Na₃HI₂ (Pnma, #62); r2SCAN+rVV10; density: 3.35 g/cc; energy relative to the most stable decomposition products: 40 meV/atom; cohesive energy: 2.48 eV/atom
ordered In₀.₈Ga₀.₂As (I4̄, #82); the study of doping limits (r2SCAN+rVV10, against HSE06's band edges); p-type doping limit relative to the valence band maximum: -0.60 eV; n-type doping limit below the conduction band minimum: -1.01 eV
ordered CdSiAs₀.₅P₁.₅(001) surface (C2, #5); r²SCAN; E_surf: 0.8 J m-2
ZnH(OH) (P3m1); r²SCAN; density: 3.42 g/cc; energy relative to the most stable decomposition products: 88 meV/atom; cohesive energy: 2.98 eV/atom
MgB2C2 (Pnnm); r²SCAN; density: 2.53 g/cc; energy relative to the most stable decomposition products: -113 meV/atom; cohesive energy: 6.09 eV/atom
Ru₉Zn₆GeSb₈ (Fm3̄m, #225); r2SCAN+rVV10; magnetic moment: 0.0 μB/atom
AlMo₃Si₂ON₈H₃ (P3m1, #156); r2SCAN+D4; volume: 10 A^3/atom
ScBO₃(331̄) surface (C2/c, #15); r²SCAN; E_surf: 0.9 J m-2